DFT results

Task: estimate the PET-OMat-S+D3(BJ) (machine-learned potential) result for Hg3MgS3Te [Pmn2_1].
Answer: ΔH_f -0.44 eV per atom

Q: What does r²SCAN give for Ag5YAs [P4/mmm]?
A: The ΔH_f is 0.02 eV per atom.

Task: estimate the LDA result for V3S2 [I4/mmm].
Answer: ΔH_f -0.86 eV per atom

Task: estimate the HSE result for Pt4MoTa [Pmmm].
Answer: ΔH_f -0.66 eV per atom

Task: estimate the HSE result for Sr8Co3Ru [Pm-3m] (remark: doubtful).
Answer: ΔH_f 0.35 eV per atom

Task: estimate the HSE result for Ta2Mo2C3 [R3m].
Answer: ΔH_f -0.35 eV per atom

Task: estimate the PET-OMAD-S (machine-learned potential) result for Ga3InNP2As [Pmm2].
Answer: ΔH_f -0.27 eV per atom

Q: What does r²SCAN give for NiMoHfSi2 [I-4m2]?
A: The ΔH_f is -0.42 eV per atom.

Task: estimate the HSE result for ZnCdMg2Te3Se [Pmm2].
Answer: ΔH_f -0.87 eV per atom

Q: What does r²SCAN-L give for Ga2ZnPdCa [I-4m2] (remark: doubtful: it includes the strain energy of another functional's geometry)?
A: The ΔH_f is -0.53 eV per atom.

Task: estimate the MS-PBEl result for Ir4CaSrGe4 [Cmmm].
Answer: ΔH_f -0.65 eV per atom

Q: What does LDA give for Ti3Pd [Pm-3n]?
A: The ΔH_f is -0.40 eV per atom.

Q: What does LDA give for Al4PdSi [I4_1/amd] (remark: doubtful: it includes the strain energy of another functional's geometry)?
A: The ΔH_f is -0.35 eV per atom.

Q: What does LDA give for Cr3Rh [Pm-3m]?
A: The ΔH_f is 0.16 eV per atom.

Q: What does r²SCAN give for NaCaAs [F-43m]?
A: The ΔH_f is -1.05 eV per atom.

Task: estimate the MACE-MPA-0 (machine-learned potential) result for Zn2GaFe3 [P6/mmm] (remark: not the ground state).
Answer: ΔH_f 0.06 eV per atom

Task: estimate the LDA result for Nb2SrBa3O9 [P-3m1].
Answer: ΔH_f -3.27 eV per atom

Task: estimate the MACE-MPA-0 (machine-learned potential) result for Mo2ZrTi2 [R-3m].
Answer: ΔH_f -0.06 eV per atom

Task: estimate the GGA-PBEsol result for LiIn2BiI6 [R3].
Answer: ΔH_f -0.75 eV per atom

Q: What does r²SCAN+D3(BJ)-ATM give for CsRb2Bi3Te2SSe3 [Cm] (remark: doubtful: it includes the strain energy of another functional's geometry)?
A: The ΔH_f is -0.85 eV per atom.

Q: What does rSCAN give for Cd4SnS2Te3 [R3m] (remark: doubtful: it includes the strain energy of another functional's geometry)?
A: The ΔH_f is -0.47 eV per atom.

Q: What does MACE-MPA-0 (machine-learned potential) give for ZnZr2Ge [P4/mmm]?
A: The ΔH_f is -0.40 eV per atom.

Task: estimate the MACE-MPA-0+D3(BJ) (machine-learned potential) result for Sr3Bi2Se6 [R-3m].
Answer: ΔH_f -1.36 eV per atom

Task: estimate the WC result for SrCu3S2O2 [Amm2] (remark: doubtful: it relaxed to a cell whose proportions differ from the given one's by over 8%).
Answer: ΔH_f -0.74 eV per atom